Computed values

1. single K atom on freestanding monolayer 1H-WS$_2$ with a V_W defect, at the site where it adsorbs: r2SCAN+rVV10 (remark: this method missed its lab check) magnitude of z relative to the sheet midplane 3.90 Å
2. clean W(110) surface, reaction HfI4 → HfI4* (between the inhibitors) at a full inhibitor layer of (dimethylamino)trimethylsilane (bound by SiMe3(NMe2) → SiC5H14N* + ½ H2; 2.0 per nm²), simulation cell cross-section 1.48 nm²: optB88-vdW//r2SCAN+rVV10 (remark: not checked against measurements; other bonds change too; the inhibitors move aside, over an unknown barrier) ΔE$_r$ for forming the adsorbed products from the non-interacting reactants -2.33 eV
3. amorphous Ga2O3, O atom (bonded to 3 Ga; 2.81 Å from the defect) at interstitial H (charge -1; as a hydroxyl; nearest metals Ga at 2.2 Å, Ga at 2.7 Å, Ga at 3.0 Å, Ga at 3.2 Å and Ga at 3.3 Å): DFT (r2SCAN) (remark: not checked against measurements; a learned potential made the glass; metals trap two of the electrons, and in HSE06 such forms are almost never as stable as charge +1; includes a lasting rearrangement of the glass; without the cell's charged background, about 0.2 eV higher per unit of positive charge; with the core hole its sign may differ) ΔE$_B$(O 1s, initial state) with respect to the pristine-film O average -0.08 eV, initial-state O 1s core-level shift (CLS) from the same atom's binding energy in the pristine structure 0.33 eV
4. gaseous ZrClBr2, name: dibromochlorozirconium: r2SCAN-D4//ωB97X-D3(BJ) (remark: not checked against measurements) AIE 7.65 eV, vertical electron affinity (VEA) 1.22 eV
5. gaseous Mo(SiH3)Br3: ωB97M-V//ωB97X-D3(BJ) (remark: the singlet is spin-contaminated, so the true gap may be twice this) singlet–triplet splitting E(S) − E(T) 38.2 kJ mol⁻¹
6. reaction Ni(dmap)2* → Ni(dmap)* + dmap* on Ni/Si-terminated NiSi(111), dmap: 1-dimethylamino-2-propoxide: harmonic transition-state theory on optB88-vdW//rev-vdW-DF2 (remark: the same calculation in rev-vdW-DF2 missed its lab check on barriers; the surface itself rearranges; DFT didn't follow the whole path) 200 °C forward rate constant, log10(k/s⁻¹) 11.1, 300 °C forward rate constant, log10(k/s⁻¹) 11.5, 400 °C forward rate constant, log10(k/s⁻¹) 11.8, log10 of the backward rate constant in site⁻¹ s⁻¹ at 300 °C and unit coverages -15.5, log₁₀ of the surface reaction probability per collision from the gas phase at 300 °C 0.0
7. silicon, substitutional cadmium (Cd$_\text{Si}$), charge -1, spin 1/2, about Cs symmetry, nucleus: Si with 3 Si at 2.32 to 2.35 Å and 1 Cd at 2.49 Å, 4.07 Å from the atom with the most spin, mean of 2 alike: PBEsol on HSE06 geometries (remark: sensitive to the k-mesh) integrated spin magnetization in the atom's Voronoi volume 0.041 electrons
8. amorphous SiO$_2$ surface bearing 4.1 OH per square nanometer, etch step (*O)SiF3 + MeOH(g) → *OH + SiF3(OCH3)(g) (MeOH breaking the last Si-O back bond; once the site has reacted with 2 HF), scission of the 1.60 Å bond at the Si with starting bonds Si-F 1.56, 1.57, 1.57 Å and Si-O 1.60 Å, in-plane cell area 1.45 nm²: HSE06-D3(BJ)//r2SCAN+rVV10 (remark: not checked against measurements; a better way to the gas may need less; one patch of a glass that a learned potential made; one site of one small amorphous model; the surface is metastable, as it has a lower form) desorption energy of the gas-phase product 0.66 eV
9. Ce-doped polar orthorhombic HfO$_2$ (Pca2₁) with Ce on 6.25% of cation sites, (111) film, ε$_{xx}$ = ε$_{yy}$ = 0%, single SQS cell (Hf$_{30}$Ce$_2$O$_{64}$), lowest unconstrained switching pathway found, 32 f.u. switched: DFT (PBEsol) (remark: not checked against measurements) ferroelectric switching barrier 55.4 meV per formula unit
10. amorphous phase of In-Ga-Zn-O with 10:1:1 cation stoichiometry, O atom (bonded to 3 In; to 4 In without the defect; 2.63 Å from the defect) at interstitial H (charge -1; as a hydroxyl; nearest metals In at 2.6 Å, Zn at 2.6 Å, In at 2.7 Å, In at 2.8 Å and Zn at 2.9 Å): HSE06 on r2SCAN geometries (remark: such values missed their lab check; a learned potential made the glass; it may ionize in a larger cell; metals trap two of the electrons, and in HSE06 such forms are almost never as stable as charge +1) ¹⁷O quadrupole coupling constant (C_Q) 5.28 MHz
11. theta-alumina, oxygen vacancy (V$_\text{O}$), most stable geometry for each charge state: hybrid DFT (HSE06) (remark: the supercell may bias an open shell's anisotropy; not checked against measurements) thermodynamic transition level ε(0/-1) relative to the valence band maximum at a hydrostatic volumetric strain of -1.5% 6.574 eV, thermodynamic transition level ε(0/-1) relative to the valence band maximum at a hydrostatic volumetric strain of +1.5% 6.463 eV, ε(0/-1) − E$_{VBM}$ at -2% biaxial (001) strain 6.577 eV, (0/-1) charge transition level above the VBM at -1% strain under uniaxial stress along [100] 6.521 eV, (0/-1) charge transition level above the VBM at +1% strain under uniaxial stress along [100] 6.519 eV
12. aqueous [Cu(C2H5O7P2)(H2O)4]⁻, distorted square pyramidal, doublet, ligand bound by 1 phosphoryl O, protonated at alcohol O and phosphoryl O; ligand, in any protonation state: 1-hydroxyethane-1,1-diphosphonate: B3LYP-D4/C-PCM with no outer waters bond length from Cu to the ligand's phosphoryl O 1.934 Å, shortest copper–water bond length 2.004 Å, maximum Cu–O distance to coordinated water 2.273 Å
13. gas-phase dissociative ionization e⁻ + Co(allyl)(CO) → Co(allyl) + CO⁺ + 2 e⁻: B2GP-PLYP-D3(BJ)//ωB97X-D3(BJ) (remark: not checked against measurements) thermochemical threshold at 0 K 16.12 eV
14. hydroxylated monoclinic HfO2(-111), with 2.3 terminal OH and 2.3 bridging OH per nm², reaction O-Hf(NEtMe)3* → O-Hf(NEtMe)(NMeCHMe)* + HNEtMe (hydrogen transfer between ligands; following O-H* + Hf(NEtMe)4 → O-Hf(NEtMe)3* + HNEtMe; the grafted Hf is bonded to two O of the surface), 1.31 nm² cell: transition-state theory on HSE06-D3(BJ)//r2SCAN+rVV10 (remark: not checked against measurements; the products lie above the transition state) log10 of the rate coefficient in s⁻¹ for crossing the barrier from the path's starting point at 100 °C -6.5, log10 of the rate coefficient in s⁻¹ for crossing the barrier from the path's starting point at 200 °C -2.4, log10 of the rate coefficient in s⁻¹ for crossing the barrier from the path's starting point at 300 °C 0.3, log10 of the rate coefficient in s⁻¹ for crossing the barrier from the path's starting point at 400 °C 2.2
15. O interstitial in amorphous In-Zn-O (In:Zn = 1:3), at a site where it rests at charge 0 as a peroxide ion, with O bonded to Zn at 2.06 Å, Zn at 2.06 Å, In at 2.40 Å, and O bonded to Zn at 1.96 Å, Zn at 2.16 Å, Zn at 2.24 Å: DFT (r2SCAN) (remark: a learned potential made the glass; not checked against measurements, and a related check on crystals missed; a single hole may be bound too weakly; one site in one model; a lower form of another sort isn't counted) (−/0) CTL below the CBM -0.29 eV, (−/0) CTL above the VBM 1.30 eV
16. amorphous porous organosilicate (SiCOH) with a 2:3 molar ratio of methyl groups to silicon (Si$_{27}$C$_{18}$O$_{45}$H$_{54}$ structural model), reaction Si-CH3 + HF → Si-F + CH4 of one molecule with one Si-CH3 bond, for one representative 1.84 Å Si–C bond, attacked Si coordinated by 3 O and 1 C, leaving C by 3 H and 1 Si, at 111°, 111° and 111° to the breaking bond: rev-vdW-DF2 on r2SCAN+rVV10 geometries (remark: the same calculation in r2SCAN+rVV10 missed its lab check on reaction energies; the glass is a bond-switching model) reaction energy (relative to the gas-phase molecule and pristine glass, by-product in the gas phase, negative if exothermic) -1.32 eV
17. the reaction HCOOH* + Cl* → HCOO* + HCl* on Cu(111): optB88-vdW//rev-vdW-DF2 (remark: not checked against measurements) ΔE$_r$ (each adsorbed species calculated separately) 0.70 eV
18. gas-phase reaction Rh(EtCp)(chd) → Rh(chd) + EtCp, chd: 1,3-cyclohexadiene: PBE0-D3(BJ) (remark: not checked against measurements; a structure keeps a stray imaginary mode) enthalpy of bond dissociation at 298 K 434.3 kJ mol⁻¹, ΔS of reaction at T = 298 K and p = 1 bar 224 J/(mol K)
19. amorphous SiCN:H with a hydrogen content of 21 at.% (simulation cell Si$_{46}$N$_{32}$C$_{26}$H$_{28}$), reaction Si-H + HF → Si-F + H2 of one molecule with one Si-H bond, at one 1.49 Å bond picked as typical, with the attacked Si bonded to H at 1.49, N at 1.87, C at 1.88 and C at 1.98 Å, and the leaving H to 1 Si: rev-vdW-DF2 on r2SCAN+rVV10 geometries (remark: the same calculation in r2SCAN+rVV10 missed its lab check on reaction energies; the glass is a bond-switching model; this glass's gap and easiest reactions may be those of defects) reaction energy (relative to the gas-phase molecule and pristine glass, by-product in the gas phase, negative if exothermic) -1.41 eV
20. clean Ru(0001) surface, bis(acetylacetonato)dicarbonylruthenium adsorbed, simulation cell cross-section 1.57 nm²: rev-vdW-DF2//r2SCAN+rVV10 (remark: this method missed its lab check on desorption; the adsorbed molecule has a nearly broken bond) E$_{ads}$ of the molecule (negative = bound) -3.51 eV
21. gas-phase ligand exchange NiCp2 + AlH3 → NiHCp + AlH2Cp: r2SCAN-D4//ωB97X-D3(BJ) (remark: not checked against measurements) enthalpy of reaction at 298 K 89.6 kJ mol⁻¹
22. bilayer of α-In2Se3-type In2S3 (fourfold side down) on α-In2Se3-type In2S3 (fourfold side up) sliding from AcBbA BcCaB to AcBbA CaAbC stacking, sites labeled bottom to top, uppercase for anions and lowercase for cations: optB86b-vdW (remark: not checked against measurements; a layer's own planes slip at some shifts, so it may keep its form only by symmetry; sensitive to the choice of valence shells) binding energy per area between adjacent layers 18.97 meV/Å², interlayer shear strength 340 MPa
23. otherwise clean Si0.5Ge0.5(001)-2×1, strained to the lattice of Si (−2.0%), reaction BCl2* → BCl* + Cl* (decomposition of an adsorbed fragment; the group's Cl moves to a surface Si atom that is two bonds from its site, and its B atom bonds to a surface Ge atom that is two bonds from its site) at the two atoms of one dimer (Si-BCl2 and Si-Cl), 2.36 nm² cell: HSE06-D3(BJ)//r2SCAN+rVV10 (remark: not checked against measurements; a state with two lone dangling bonds may have a lower, spin-polarized form; one random arrangement of the alloy) E$_{rxn}$ 0.18 eV
24. CaSi (Cmcm), randomly placed Ca vacancies, 6.2 per 100 lattice sites, or 12% of the Ca sites, atoms at rest, averaged over directions: LDA + Kubo-Greenwood on PBEsol geometries (remark: not checked against measurements; the host has few or slow carriers, so it may be off severalfold) residual resistivity ρ$_0$ 178 μΩ·cm, ratio of residual resistivity ρ$_0$ to defect content 28 μΩ cm per % of sites
25. solid Ru(C12H13)(C5H5) (C12H13 has SMILES C1=CC(CCc2ccc[cH-]2)=CC1), hypothetical molecular crystal built by substitution in the Fe analogue's structure, P21/c, 4 f.u. in the primitive cell, crystallographic disorder replaced by an ordered arrangement: rev-vdW-DF2 Ru-C bond length (avg.) 2.188 Å, smallest intermolecular C–H separation 2.71 Å, shortest H···H contact between neighboring molecules 2.18 Å, shortest C···C contact between neighboring molecules 3.54 Å, smallest intermolecular Ru–C separation 4.11 Å
26. reduced-density amorphous InGaZnO$_4$ (ρ = 5.24 g cm⁻³), In atom (neighbours O at 2.06, 2.12, 2.13, 2.24, 2.27 and 2.60 Å; nearest metal Ga at 3.11 Å; 4.0 Å from the defect) at an O vacancy holding one H (charge 0; as H on metal; the missing O was bonded to 2 Ga and 1 Zn; nearest metals Ga at 1.8 Å, Ga at 2.0 Å, Zn at 2.3 Å, In at 3.4 Å and In at 3.9 Å): DFT (r2SCAN) (remark: a learned potential made the glass; it may ionize in a larger cell; this form is never the stable one in HSE06) s contribution to the local spin moment in the PAW sphere 0.003 electrons, l = 1 projected spin population in the atom's PAW augmentation sphere 0.000 electrons, spin-up minus spin-down d occupation in the atom's PAW sphere 0.000 electrons
27. wz-AlN with a cation-site Sc concentration of 41.7%, (0001) film, ε$_{xx}$ = ε$_{yy}$ = +3%, single SQS cell (Al$_{28}$Sc$_{20}$N$_{48}$), lowest unconstrained switching pathway found, 48 f.u. switched: r2SCAN+rVV10 (remark: not checked against measurements) ferroelectric switching barrier 23.0 meV per formula unit
28. the gas-phase reaction Hf(N(CH3)2)3Cp + cyclo[OSiH2OSiH2] → Hf(OSiH2OSiH2N(CH3)2)(N(CH3)2)2Cp, second reactant: a molecular model of a siloxane ring of two Si; surface modeled: silica: ωB97M-V//ωB97X-D3(BJ) (remark: not checked against measurements) enthalpy change at 298 K from the separated reactants to the singlet activated complex of step 2 of 2 -119.5 kJ mol⁻¹
29. amorphous phase of In-Ga-Zn-O with 2:2:1 cation stoichiometry, O atom (neighbours Ga at 1.88 Å (which has 4 O), Ga at 1.90 Å (4 O), In at 2.12 Å (6 O)), defect-free, melt-quenched sample 7: DFT (r2SCAN) (remark: not checked against measurements; a learned potential made the glass) ΔE$_B$(O 1s, initial state) with respect to the pristine-film O average 0.43 eV
30. (001)-oriented ferroelectric BaTiO$_3$ film (P4mm) sandwiched between short-circuited rhodium-terminated RhAl(001) electrodes, 16 cation planes thick, ending in TiO2 below and BaO above, CsCl-type RhAl strained to fit the film, abrupt single-domain model, polarized toward the top interface, reached by spontaneous reversal from the opposite polarity, at the interface that the polarization points away from: r2SCAN+rVV10 (remark: not checked against measurements; the electrode is strained by up to 5.7%) number of contacts per unit area between film O and electrode Rh atoms 12.7 per nm², d$_{min}$(O_film–Rh_electrode) 2.08 Å, mean interfacial bond length between film O and electrode Rh 2.08 Å, number of contacts per unit area between film Ti and electrode Rh atoms 25.4 per nm², d$_{min}$(Ti_film–Rh_electrode) 2.95 Å, mean interfacial bond length between film Ti and electrode Rh 2.95 Å
31. CHNH dissociation into CH and NH on the Ni-terminated (100) surface of δ-Ni$_2$Si (lattice axes b < a < c): RPBE//rev-vdW-DF2 E$_a$ from the adsorbed reactant 1.61 eV
32. bare C54-TiSi2(001) versus amorphous Si3N4 with 4.3 NH2 and 4.3 NH per nm², initial uptake of bis(acetylacetonato)dioxomolybdenum with no inhibitor, precursor gas at 10 Pa: transition-state theory on optB88-vdW//r2SCAN+rVV10 (no better than guessing on published processes) (remark: r2SCAN+rVV10 missed its lab check on sticking probabilities; first steps on ideal surfaces, not a film's selectivity; one patch of a glass that a learned potential made; the slab has a lower form; this approach missed its lab check on selectivity; uptake on Si3N4 may be too low; uptake on TiSi2(001) may be too high) log₁₀ of the uptake selectivity ratio, TiSi$_2$(001) over Si$_3$N$_4$, at 150 °C 0.1, log₁₀ of the uptake selectivity ratio, TiSi$_2$(001) over Si$_3$N$_4$, at 250 °C 0.8, log₁₀ of the uptake selectivity ratio, TiSi$_2$(001) over Si$_3$N$_4$, at 350 °C 1.7